DFT results

[GGA-PBEsol] Fe2Pd7 (space group Fmmm): electronic density of states near the Fermi level (within about 0.4 eV) = 0.851 states/eV per atom, spin polarisation near the Fermi level = -38.89 %, highest spin moment of any atom = 3.255 μ_B
[HSE12s] Sr4PdZn3 (space group Pmm2), Au substitutional on Zn (site 3 of 3), 1/12 substitution: electronic density of states near the Fermi level (within about 0.4 eV) = 0.595 states/eV per atom
[GGA-PBEsol] Sn6Ge5Si (space group P3m1), neutral vacant Ge site (site 2 of 5), 36-atom supercell: electronic density of states near the Fermi level (within about 0.4 eV) = 0.224 states/eV per atom
[r²SCAN] NbVW2 (space group F-43m), Fe substitutional on W (next to 4 V and 4 W), Fe doping level: 12.5%: electronic density of states near the Fermi level (within about 0.4 eV) = 0.685 states/eV per atom
[r²SCAN] Co2ZrSi2 (space group I4/mmm), Ag substitutional on Zr, 1/5 substitution: electronic density of states near the Fermi level (within about 0.4 eV) = 0.468 states/eV per atom
[r²SCAN+D3(BJ)-ATM] AgCu2AsSe4 (space group Fmm2): electronic density of states near the Fermi level (within about 0.4 eV) = 0.212 states/eV per atom
[r²SCAN] PdCuZn2 (space group P4/mmm), neutral vacant Pd site, 32-atom supercell: electronic density of states near the Fermi level (within about 0.4 eV) = 0.303 states/eV per atom
[HSE] Sr4Pd6Cu2SnSb7 (space group Imm2), far pair: electronic density of states near the Fermi level (within about 0.4 eV) = 0.329 states/eV per atom